Crystal & Symmetry & Case & Method & Remark & Result & expt. \\
\hline
HfNb$_3$CN$_2$ & C2 & Mo substituting for Nb (site 3 of 3), 1 out of 15 & PET-OMat-S (machine-learned potential) & - & substitution energy E$_{sub}$ 1.0 eV & - \\
Au$_6$CuAl$_2$(010) slab & Fmmm & slab thickness = 11.2 Å & WC & - & calculated band-gap energy 0.0 eV & - \\
V$_2$Mo$_5$(100) slab & C2/m & slab thickness = 9.6 Å & LDA & - & calculated band-gap energy 0.0 eV & - \\
HfTi4S4Se6 & P3m1 & - & HSE06+D3(BJ) & - & density of states N(E) averaged over approximately E$_F$ ± 0.4 eV 0.166 states/eV per atom; G$_{Hill}$ 36.51 GPa; E$_{VRH}$ 87.01 GPa; elastic stiffness c11 142.6 GPa; elastic stiffness c12 27.01 GPa; elastic stiffness c13 13.49 GPa & - \\
In$_4$GaAl$_2$As$_7$ & R3m & neutral As monovacancy (site 2 of 7), supercell size: 42 atoms & LDA & - & calculated energy of the lowest unoccupied state relative to the highest occupied state 0.000 eV & - \\
La2NiTiO6 & R-3 & (11-20) surface, 11.1 Å film & r2SCAN & not the ground state & magnetization M 0.2 μB/atom & - \\
LaYAl$_2$ & Fm-3m & neutral B interstitial, supercell size: 32 atoms & OFR2 & - & density of states N(E) averaged over approximately E$_F$ ± 0.4 eV 0.522 states/eV per atom & - \\
Fe (iron) & P6/mmm & - & PBEsol & - & magnetization M 0.0 μB/atom & Fe (Im-3m): saturation moment per atom = 2.22 μB (from saturation magnetisation) \\
Hf$_4$Ir$_3$Cu & Pmm2 & Ni substituting for Cu, 1 out of 4 & r2SCAN & - & cell length a 3.164 Å; lattice parameter b 4.385 Å; c-axis length 10.16 Å; doped-site bond distance d$_{avg}$, averaged over the 11 nearest neighbours 2.830 Å; relative change in volume per atom -0.326 % & - \\
IrIn$_2$O$_6$(001) slab & P4$_2$/mnm & slab thickness = 19.7 Å & r2SCAN & - & vacuum work function 4.7 eV & - \\
V$_2$In(110) slab & I4/mmm & slab thickness = 11.2 Å & HSE06 & - & calculated band-gap energy 0.0 eV & - \\
CuAlSTe & I212121 & - & HSE06 & - & calculated largest gap near E$_F$ 1.783 eV; calculated energy of the lowest unoccupied state relative to the highest occupied state 1.783 eV & - \\